DFT results

WAl5 (P6_322); r2SCAN+rVV10; near-Fermi-level density of states (DOS, window half-width ≈ 0.4 eV) 0.174 states/eV per atom
HfTi3Si4 (Pm); GGA-PBE; near-Fermi-level density of states (DOS, window half-width ≈ 0.4 eV) 0.401 states/eV per atom
Pt6InSb (P4/mmm), neutral vacancy on the Sb sublattice (V_Sb), 32-atom cell; GGA-PBE; near-Fermi-level density of states (DOS, window half-width ≈ 0.4 eV) 0.600 states/eV per atom
PbCSi6 (R3m); SCAN; near-Fermi-level density of states (DOS, window half-width ≈ 0.4 eV) 0.176 states/eV per atom
LaNiSi (I4_1md), Co-on-Ni substitution (Co_Ni), under -1.5% of biaxial strain in the (001) plane (on the ordered crystal's own axes), 1 in 10; DFT-LDA; near-Fermi-level density of states (DOS, window half-width ≈ 0.4 eV) 0.803 states/eV per atom
YIrAl (Imma); WC; near-Fermi-level density of states (DOS, window half-width ≈ 0.4 eV) 0.629 states/eV per atom
NbMoSe4 (P-6m2), Cl-on-Se substitution (Cl_Se) (next to 3 Nb), 1 in 16; GGA-PBE; near-Fermi-level density of states (DOS, window half-width ≈ 0.4 eV) 0.293 states/eV per atom
FeNi2 (I4/mmm), Co-on-Fe substitution (Co_Fe), 20% Co; r²SCAN; near-Fermi-level density of states (DOS, window half-width ≈ 0.4 eV) 0.730 states/eV per atom; spin polarization P close to the Fermi level -61.23 %; net spin magnetization integrated over the cell 19.89 μB; largest atomic spin magnetic moment 2.924 μB
ordered W0.4Mo0.6N (P-6m2); GGA-PBEsol; near-Fermi-level density of states (DOS, window half-width ≈ 0.4 eV) 0.540 states/eV per atom
NbSi7C8 (P3m1); DFT-LDA; near-Fermi-level density of states (DOS, window half-width ≈ 0.4 eV) 0.127 states/eV per atom
Tl2VCS (P-6m2); GGA-PBE; near-Fermi-level density of states (DOS, window half-width ≈ 0.4 eV) 0.462 states/eV per atom; spin polarization P close to the Fermi level 54.21 %; largest atomic spin magnetic moment 1.001 μB
Co2Ni2HfZrSi4 (C222); GGA-PBE; near-Fermi-level density of states (DOS, window half-width ≈ 0.4 eV) 0.626 states/eV per atom; spin polarization P close to the Fermi level 2.60 %; largest atomic spin magnetic moment 0.410 μB